Calculated properties

At the HSE06@PBE level, Bi5SbSe4Te5 (space group Cm) (+2.4% biaxial strain in the (001) plane) (remark: doubtful: the gap is so narrow that the bands may be crossed or inverted) shows a computed band-gap energy of 0.14 eV.